r2SCAN+rVV10//rev-vdW-DF2 gives the reaction Sc(acac)3(g) + SiH4(g) → ScSi(s) + 9/4 CH3C(O)CHCCH2(g) + 15/4 CO(g) + 23/4 H2(g) (acac: acetylacetonate) (remark: this method missed its lab check, putting depositions too far uphill) an electronic energy change of the reaction, ΔE of 15.94 eV, a Gibbs free energy change at 200 °C for gaseous reactants and products each at 1 bar of 7.73 eV, a Gibbs free energy change at 300 °C for gaseous reactants and products each at 1 bar of 6.29 eV and a Gibbs free energy change at 400 °C for gaseous reactants and products each at 1 bar of 4.85 eV.
optB88-vdW//rev-vdW-DF2 predicts that the gas–solid reaction 5 TiCl4(g) + 16 SiH2Cl2(g) → Ti5Si3(s) + 13 SiCl4(g) + 16 H2(g) (remark: this method missed its lab check, putting depositions too far uphill) has an electronic energy change of the reaction, ΔE of 3.01 eV, a Gibbs free energy change at 200 °C for gaseous reactants and products each at 1 bar of 0.57 eV, a Gibbs free energy change at 300 °C for gaseous reactants and products each at 1 bar of 0.18 eV and a Gibbs free energy change at 400 °C for gaseous reactants and products each at 1 bar of -0.24 eV.
r2SCAN+rVV10//rev-vdW-DF2 predicts that the reaction Sc(Me-amd)Cp2(g) + 5/2 [AlI3]2(g) + 6 H2(g) → Al3Sc(s) + 2 AlCp(g) + CH3NCCH2(g) + HCN(g) + 15 HI(g) (Me-amd: N,N'-dimethylacetamidinate) (remark: this method missed its lab check, putting depositions too far uphill) has an electronic energy change of the reaction, ΔE of 25.53 eV, a Gibbs free energy change at 200 °C for gaseous reactants and products each at 1 bar of 17.67 eV, a Gibbs free energy change at 300 °C for gaseous reactants and products each at 1 bar of 16.25 eV and a Gibbs free energy change at 400 °C for gaseous reactants and products each at 1 bar of 14.86 eV.
optB88-vdW//rev-vdW-DF2 gives the reaction Cu(hfac)(cod)(g) + 3 [Al(CH3)2Cl]2(g) → CuAl2(s) + Al(hfac)(CH3)2(g) + 3 Al(CH3)Cl2(g) + cod(g) + 7/3 CH3CCH(g) + 35/6 H2(g) (cod: 1,5-cyclooctadiene, hfac: hexafluoroacetylacetonate) (remark: this method missed its lab check, putting depositions too far uphill) an electronic energy change of the reaction, ΔE of 8.93 eV, a Gibbs free energy change at 200 °C for gaseous reactants and products each at 1 bar of 1.94 eV, a Gibbs free energy change at 300 °C for gaseous reactants and products each at 1 bar of 0.74 eV and a Gibbs free energy change at 400 °C for gaseous reactants and products each at 1 bar of -0.46 eV.
RPBE//rev-vdW-DF2 gives the reaction Zr(N(CH3)2)4(g) + 2 SiH4(g) → ZrSi2(s) + 4 CH3NCH2(g) + 6 H2(g) (remark: this method missed its lab check, putting depositions too far uphill) an electronic energy change of the reaction, ΔE of 3.75 eV, a Gibbs free energy change at 200 °C for gaseous reactants and products each at 1 bar of -1.24 eV, a Gibbs free energy change at 300 °C for gaseous reactants and products each at 1 bar of -2.12 eV and a Gibbs free energy change at 400 °C for gaseous reactants and products each at 1 bar of -3.01 eV.
RPBE//rev-vdW-DF2 gives the reaction Ni(EtCp)2(g) + 14 HCOOH(g) → Ni(s) + 28 CO(g) + 23 H2(g) (remark: this method missed its lab check, putting depositions too far uphill) an electronic energy change of the reaction, ΔE of 29.21 eV, a Gibbs free energy change at 200 °C for gaseous reactants and products each at 1 bar of -0.50 eV, a Gibbs free energy change at 300 °C for gaseous reactants and products each at 1 bar of -5.44 eV and a Gibbs free energy change at 400 °C for gaseous reactants and products each at 1 bar of -10.41 eV.
rev-vdW-DF2 predicts that the reaction TaH3Cp2(g) + 3 SiH2Cl2(g) → TaSi2(s) + SiCl2(g) + 5 C2H2(g) + 5/2 H2(g) + 4 HCl(g) (remark: this method missed its lab check, putting depositions too far uphill) has an electronic energy change of the reaction, ΔE of 14.42 eV, a Gibbs free energy change at 200 °C for gaseous reactants and products each at 1 bar of 7.77 eV, a Gibbs free energy change at 300 °C for gaseous reactants and products each at 1 bar of 6.53 eV and a Gibbs free energy change at 400 °C for gaseous reactants and products each at 1 bar of 5.27 eV.
optB88-vdW//rev-vdW-DF2 gives the reaction Ru(PhEt)(chd)(g) + 35/4 O2(g) → Ru(s) + C6H6(g) + 8 CO2(g) + 9/2 H2(g) + 3/2 H2O(g) (PhEt: ethylbenzene, chd: 1,3-cyclohexadiene) (remark: this method missed its lab check, putting depositions too far uphill) an electronic energy change of the reaction, ΔE of -35.29 eV, a Gibbs free energy change at 200 °C for gaseous reactants and products each at 1 bar of -38.97 eV, a Gibbs free energy change at 300 °C for gaseous reactants and products each at 1 bar of -39.61 eV and a Gibbs free energy change at 400 °C for gaseous reactants and products each at 1 bar of -40.26 eV.
RPBE//rev-vdW-DF2 predicts that the reaction 11/5 Ti5Si3(s) + SiH2I2(g) → 19/10 Ti5Si4(s) + TiH2(s) + 1/2 TiI4(g) (remark: this method missed its lab check, putting depositions too far uphill) has an electronic energy change of the reaction, ΔE of -2.02 eV, a Gibbs free energy change at 200 °C for gaseous reactants and products each at 1 bar of -1.40 eV, a Gibbs free energy change at 300 °C for gaseous reactants and products each at 1 bar of -1.29 eV and a Gibbs free energy change at 400 °C for gaseous reactants and products each at 1 bar of -1.16 eV.
RPBE//rev-vdW-DF2 gives the reaction Co(acac)2(g) + 2 SiH3CH3(g) → CoSi2(s) + 2 CH3CCH(g) + C2H4(g) + 2 HCHO(g) + 2 CO(g) + 5 H2(g) (acac: acetylacetonate) (remark: this method missed its lab check, putting depositions too far uphill) an electronic energy change of the reaction, ΔE of 7.58 eV, a Gibbs free energy change at 200 °C for gaseous reactants and products each at 1 bar of 0.46 eV, a Gibbs free energy change at 300 °C for gaseous reactants and products each at 1 bar of -0.80 eV and a Gibbs free energy change at 400 °C for gaseous reactants and products each at 1 bar of -2.07 eV.
optB88-vdW//rev-vdW-DF2 predicts that the reaction RhH(PF3)4(g) + 1/2 O3(g) → Rh(s) + 4 PF3(g) + 1/2 O2(g) + 1/2 H2O(g) (remark: this method missed its lab check, putting depositions too far uphill) has an electronic energy change of the reaction, ΔE of -0.03 eV, a Gibbs free energy change at 200 °C for gaseous reactants and products each at 1 bar of -2.81 eV, a Gibbs free energy change at 300 °C for gaseous reactants and products each at 1 bar of -3.35 eV and a Gibbs free energy change at 400 °C for gaseous reactants and products each at 1 bar of -3.88 eV.
r2SCAN+rVV10//rev-vdW-DF2 gives the reaction MoO2(acac)2(g) + 1/3 H2O(g) → Mo(s) + 19/3 CO(g) + 11/3 CH4(g) (acac: acetylacetonate) (remark: this method missed its lab check, putting depositions too far uphill) an electronic energy change of the reaction, ΔE of 7.67 eV, a Gibbs free energy change at 200 °C for gaseous reactants and products each at 1 bar of 0.72 eV, a Gibbs free energy change at 300 °C for gaseous reactants and products each at 1 bar of -0.58 eV and a Gibbs free energy change at 400 °C for gaseous reactants and products each at 1 bar of -1.87 eV.
r2SCAN+rVV10//rev-vdW-DF2 predicts that the reaction Ni(dmap)2(g) + 4 SiH3Cl(g) → NiSi2(s) + Hdmap(g) + CH3N(CH3)CH2C(CH3)O(g) + 2 SiH2Cl2(g) + 4 H2(g) (Hdmap: 1-dimethylamino-2-propanol, dmap: 1-dimethylamino-2-propoxide) (remark: this method missed its lab check, putting depositions too far uphill) has an electronic energy change of the reaction, ΔE of -1.23 eV, a Gibbs free energy change at 200 °C for gaseous reactants and products each at 1 bar of -3.46 eV, a Gibbs free energy change at 300 °C for gaseous reactants and products each at 1 bar of -3.88 eV and a Gibbs free energy change at 400 °C for gaseous reactants and products each at 1 bar of -4.30 eV.
optB88-vdW//rev-vdW-DF2 gives the reaction HfCp2Cl2(g) + SiCl4(g) + 8 H2(g) → HfSi(s) + 5 C2H4(g) + 6 HCl(g) (remark: this method missed its lab check, putting depositions too far uphill) an electronic energy change of the reaction, ΔE of 6.70 eV, a Gibbs free energy change at 200 °C for gaseous reactants and products each at 1 bar of 5.61 eV, a Gibbs free energy change at 300 °C for gaseous reactants and products each at 1 bar of 5.25 eV and a Gibbs free energy change at 400 °C for gaseous reactants and products each at 1 bar of 4.92 eV.
optB88-vdW//rev-vdW-DF2 gives the reaction Mo(N(CH3)2)4(g) + 5 NH3(g) → MoN(s) + 8 HCN(g) + 31/2 H2(g) (remark: this method missed its lab check, putting depositions too far uphill) an electronic energy change of the reaction, ΔE of 15.57 eV, a Gibbs free energy change at 200 °C for gaseous reactants and products each at 1 bar of 0.92 eV, a Gibbs free energy change at 300 °C for gaseous reactants and products each at 1 bar of -1.38 eV and a Gibbs free energy change at 400 °C for gaseous reactants and products each at 1 bar of -3.72 eV.
rev-vdW-DF2 predicts that the reaction 7/2 Ti(N(CH3)2)2Cl2(g) + 1/2 Si2Cl6(g) → TiSi(s) + 5/2 TiCl4(g) + 7 CH3NCH2(g) + 7/2 H2(g) (remark: this method missed its lab check, putting depositions too far uphill) has an electronic energy change of the reaction, ΔE of 10.23 eV, a Gibbs free energy change at 200 °C for gaseous reactants and products each at 1 bar of 3.09 eV, a Gibbs free energy change at 300 °C for gaseous reactants and products each at 1 bar of 1.88 eV and a Gibbs free energy change at 400 °C for gaseous reactants and products each at 1 bar of 0.65 eV.
rev-vdW-DF2 gives the reaction 5 MoO2Cl2(g) + 11/2 SiH3CH3(g) → Mo5Si3(s) + 5/2 SiCl4(g) + 11/2 CO(g) + 33/2 H2(g) + 9/4 O2(g) (remark: this method missed its lab check, putting depositions too far uphill) an electronic energy change of the reaction, ΔE of 15.69 eV, a Gibbs free energy change at 200 °C for gaseous reactants and products each at 1 bar of 4.99 eV, a Gibbs free energy change at 300 °C for gaseous reactants and products each at 1 bar of 3.18 eV and a Gibbs free energy change at 400 °C for gaseous reactants and products each at 1 bar of 1.34 eV.
r2SCAN+rVV10//rev-vdW-DF2 predicts that the reaction PtF6(g) + 3 Zn(C2H5)2(g) → Pt(s) + 3 Zn(g) + 6 C2H4(g) + 6 HF(g) (remark: this method missed its lab check, putting depositions too far uphill) has an electronic energy change of the reaction, ΔE of -0.72 eV, a Gibbs free energy change at 200 °C for gaseous reactants and products each at 1 bar of -8.04 eV, a Gibbs free energy change at 300 °C for gaseous reactants and products each at 1 bar of -9.47 eV and a Gibbs free energy change at 400 °C for gaseous reactants and products each at 1 bar of -10.89 eV.
r2SCAN+rVV10//rev-vdW-DF2 predicts that the reaction Cu(hfac)2(g) + 11 H2O2(g) → Cu(s) + 10 CO2(g) + 6 H2O(g) + 12 HF(g) (hfac: hexafluoroacetylacetonate) (remark: this method missed its lab check, putting depositions too far uphill) has an electronic energy change of the reaction, ΔE of -38.60 eV, a Gibbs free energy change at 200 °C for gaseous reactants and products each at 1 bar of -50.08 eV, a Gibbs free energy change at 300 °C for gaseous reactants and products each at 1 bar of -52.31 eV and a Gibbs free energy change at 400 °C for gaseous reactants and products each at 1 bar of -54.53 eV.
optB88-vdW//rev-vdW-DF2 gives the reaction Ti(N(CH3)2)3Cp(g) + (CH3)3CNH2(g) → TiN(s) + CpH(g) + CH3C(CH2)CH3(g) + 3 CH3NCH2(g) + 5/2 H2(g) (remark: this method missed its lab check, putting depositions too far uphill) an electronic energy change of the reaction, ΔE of 3.65 eV, a Gibbs free energy change at 200 °C for gaseous reactants and products each at 1 bar of -1.05 eV, a Gibbs free energy change at 300 °C for gaseous reactants and products each at 1 bar of -1.85 eV and a Gibbs free energy change at 400 °C for gaseous reactants and products each at 1 bar of -2.65 eV.
rev-vdW-DF2 gives the reaction 7 Al(CH3CH(CH2)CH3)3(g) + ZrBr4(g) → ZrAl3(s) + 4 Al(CH3CH(CH2)CH3)2Br(g) + 13 CH3C(CH2)CH3(g) + 13/2 H2(g) (remark: this method missed its lab check, putting depositions too far uphill) an electronic energy change of the reaction, ΔE of 7.77 eV, a Gibbs free energy change at 200 °C for gaseous reactants and products each at 1 bar of -5.07 eV, a Gibbs free energy change at 300 °C for gaseous reactants and products each at 1 bar of -7.36 eV and a Gibbs free energy change at 400 °C for gaseous reactants and products each at 1 bar of -9.66 eV.
optB88-vdW//rev-vdW-DF2 gives the reaction Mo((CH3)3CN)2(N(CH3)2)2(g) + 2 SiH4(g) → MoSi2(s) + 2 CH3C(CH2)CH3(g) + 4 HCN(g) + 9 H2(g) (remark: this method missed its lab check, putting depositions too far uphill) an electronic energy change of the reaction, ΔE of 7.42 eV, a Gibbs free energy change at 200 °C for gaseous reactants and products each at 1 bar of -1.89 eV, a Gibbs free energy change at 300 °C for gaseous reactants and products each at 1 bar of -3.50 eV and a Gibbs free energy change at 400 °C for gaseous reactants and products each at 1 bar of -5.12 eV.
r2SCAN+rVV10//rev-vdW-DF2 gives the reaction 3/2 [Cu(Me-amd)]2(g) + 4 Al(CH3)3(g) → Cu3Al(s) + 3 Al(Me-amd)(CH3)2(g) + 6 CH3(g) (Me-amd: N,N'-dimethylacetamidinate) (remark: this method missed its lab check, putting depositions too far uphill) an electronic energy change of the reaction, ΔE of 2.24 eV, a Gibbs free energy change at 200 °C for gaseous reactants and products each at 1 bar of -0.59 eV, a Gibbs free energy change at 300 °C for gaseous reactants and products each at 1 bar of -1.08 eV and a Gibbs free energy change at 400 °C for gaseous reactants and products each at 1 bar of -1.57 eV.
optB88-vdW//rev-vdW-DF2 predicts that the reaction WO2Cl2(g) + 2 H2(g) + 2/3 NH3(g) → W(s) + 1/3 N2(g) + 2 HCl(g) + 2 H2O(g) (remark: this method missed its lab check, putting depositions too far uphill) has an electronic energy change of the reaction, ΔE of 1.67 eV, a Gibbs free energy change at 200 °C for gaseous reactants and products each at 1 bar of 1.32 eV, a Gibbs free energy change at 300 °C for gaseous reactants and products each at 1 bar of 1.21 eV and a Gibbs free energy change at 400 °C for gaseous reactants and products each at 1 bar of 1.11 eV.
r2SCAN+rVV10//rev-vdW-DF2 predicts that the reaction 5/3 Ni2Al3(s) + NiCl2(g) → 13/3 NiAl(s) + 1/3 [AlCl3]2(g) (remark: this method missed its lab check, putting depositions too far uphill) has an electronic energy change of the reaction, ΔE of -4.18 eV, a Gibbs free energy change at 200 °C for gaseous reactants and products each at 1 bar of -3.67 eV, a Gibbs free energy change at 300 °C for gaseous reactants and products each at 1 bar of -3.56 eV and a Gibbs free energy change at 400 °C for gaseous reactants and products each at 1 bar of -3.46 eV.
rev-vdW-DF2 predicts that the reaction CoCp2(g) → Co(s) + 5/3 C6H6(g) (remark: this method missed its lab check, putting depositions too far uphill) has an electronic energy change of the reaction, ΔE of -1.77 eV, a Gibbs free energy change at 200 °C for gaseous reactants and products each at 1 bar of -2.04 eV, a Gibbs free energy change at 300 °C for gaseous reactants and products each at 1 bar of -2.10 eV and a Gibbs free energy change at 400 °C for gaseous reactants and products each at 1 bar of -2.16 eV.
rev-vdW-DF2 gives the reaction 3 MoH2Cp2(g) + 2 Si2Cl6(g) + 12 H2(g) → Mo3Si(s) + 3 SiCl4(g) + 15 C2H4(g) (remark: this method missed its lab check, putting depositions too far uphill) an electronic energy change of the reaction, ΔE of -1.47 eV, a Gibbs free energy change at 200 °C for gaseous reactants and products each at 1 bar of -2.60 eV, a Gibbs free energy change at 300 °C for gaseous reactants and products each at 1 bar of -3.22 eV and a Gibbs free energy change at 400 °C for gaseous reactants and products each at 1 bar of -3.78 eV.
r2SCAN+rVV10//rev-vdW-DF2 predicts that the reaction Ti(N(CH3)2)3Cp(g) + 2 SiH3CH3(g) → TiSi2(s) + CpH(g) + HN(CH3)2(g) + 2 CH3NCH2(g) + 2 H2(g) + 2 CH4(g) (remark: this method missed its lab check, putting depositions too far uphill) has an electronic energy change of the reaction, ΔE of 2.64 eV, a Gibbs free energy change at 200 °C for gaseous reactants and products each at 1 bar of -0.72 eV, a Gibbs free energy change at 300 °C for gaseous reactants and products each at 1 bar of -1.38 eV and a Gibbs free energy change at 400 °C for gaseous reactants and products each at 1 bar of -2.03 eV.
RPBE//rev-vdW-DF2 gives the reaction Ni(CH2CHCH2)Cp(g) + AlI3(g) → NiAl(s) + CpH(g) + 1/2 CH2CHCHCH2(g) + 1/2 C2H2(g) + 3/2 I2(g) (remark: this method missed its lab check, putting depositions too far uphill) an electronic energy change of the reaction, ΔE of 2.19 eV, a Gibbs free energy change at 200 °C for gaseous reactants and products each at 1 bar of 1.14 eV, a Gibbs free energy change at 300 °C for gaseous reactants and products each at 1 bar of 0.94 eV and a Gibbs free energy change at 400 °C for gaseous reactants and products each at 1 bar of 0.74 eV.
RPBE//rev-vdW-DF2 gives the reaction Ni(iPr-amd)2(g) + 1/3 Si3H8(g) → NiSi(s) + 2 CH3CH(CH3)NCHCH3(g) + 4/3 CH3CCH(g) + 2 HCN(g) + 11/3 H2(g) (iPr-amd: N,N'-diisopropylacetamidinate) (remark: this method missed its lab check, putting depositions too far uphill) an electronic energy change of the reaction, ΔE of 3.96 eV, a Gibbs free energy change at 200 °C for gaseous reactants and products each at 1 bar of -2.59 eV, a Gibbs free energy change at 300 °C for gaseous reactants and products each at 1 bar of -3.74 eV and a Gibbs free energy change at 400 °C for gaseous reactants and products each at 1 bar of -4.89 eV.
r2SCAN+rVV10//rev-vdW-DF2 gives the reaction 2 Ni(PF3)4(g) + 27 Al(CH3)3(g) + 57/2 H2(g) → Ni2Al3(s) + 24 Al(CH3)2F(g) + 33 CH4(g) + 8 PH3(g) (remark: this method missed its lab check, putting depositions too far uphill) an electronic energy change of the reaction, ΔE of -45.35 eV, a Gibbs free energy change at 200 °C for gaseous reactants and products each at 1 bar of -47.22 eV, a Gibbs free energy change at 300 °C for gaseous reactants and products each at 1 bar of -48.21 eV and a Gibbs free energy change at 400 °C for gaseous reactants and products each at 1 bar of -49.06 eV.
r2SCAN+rVV10//rev-vdW-DF2 predicts that the reaction 22 TiSi(s) + Ti(CH3)2Cp2(g) → 11 TiSi2(s) + 12 TiC(s) + 8 H2(g) (remark: this method missed its lab check, putting depositions too far uphill) has an electronic energy change of the reaction, ΔE of -5.43 eV, a Gibbs free energy change at 200 °C for gaseous reactants and products each at 1 bar of -11.16 eV, a Gibbs free energy change at 300 °C for gaseous reactants and products each at 1 bar of -11.96 eV and a Gibbs free energy change at 400 °C for gaseous reactants and products each at 1 bar of -12.76 eV.